DFT results

1. zinc-blende BeS (F-43m), -3% uniaxial strain along [001], other dimensions held: PET-OMAD-S (machine-learned potential) energy relative to the unstrained cell 6.165 meV/atom, uniaxial stress, positive in tension -4.691 GPa
2. InGa₂AlSb₄ (R3m, no. 160), +3% uniaxial strain along [0001]: DFT-PBEsol energy relative to the unstrained cell 7.038 meV/atom, uniaxial stress, positive in tension 2.523 GPa
3. PbVGe2 (P3m1), on the lattice of PbSiGe2: DFT-PBE net moment 0.08 μB per atom
4. rhodochrosite (MnCO₃) (R3̄c, no. 167), -3% biaxial strain in the (0001) plane, other dimensions held: PET-OMat-S (machine-learned potential) energy relative to the unstrained cell 18.27 meV/atom, mean in-plane stress, positive in tension -9.608 GPa
5. Ag₄Cu₃Al₃ (Amm2, no. 38), at 10 GPa: rev-vdW-DF2 volume 14.2 Å³ per atom
6. CaHfS₃ (P3m1, no. 156): PET-MAD-S 1.6 (machine-learned potential) (remark: doubtful: it relaxed to a cell whose proportions differ from the given one's by over 8%; without LO-TO splitting) top optical phonon 350 cm⁻¹
7. HgZnS₂ (P3m1, no. 156), at 8 GPa: SevenNet-l3i5+D3(BJ) (machine-learned potential) volume 20.5 Å³ per atom
8. BaIn2Te4, sheet, on the lattice of BaBi2Te4: DFT-PBEsol ionization potential 5.80 eV
9. IrPt₃Al₆ (P3m1, no. 156): PET-OMat-S (machine-learned potential) shear modulus (Hill average) 72.68 GPa, Young's modulus (Hill average) 188.3 GPa, elastic constant C11 240.6 GPa, elastic constant C12 110.0 GPa, elastic constant C13 103.0 GPa, elastic constant C33 268.8 GPa
10. MnCo₇ (P4/mmm, no. 123): MEAM (force field) bulk modulus 192 GPa
11. Sn₃GeSi₂N₈ (Pm, no. 6), -1% biaxial strain in the (100) plane: DFT-PBE (remark: doubtful) hole mass (harmonic mean over directions) 1.512 m_e
12. Sn₂Si₄C₅Ge (Pm, no. 6), -1.2% uniaxial strain along [100]: DFT (LDA) density of states within about 0.4 eV of the Fermi level 0.097 states/eV per atom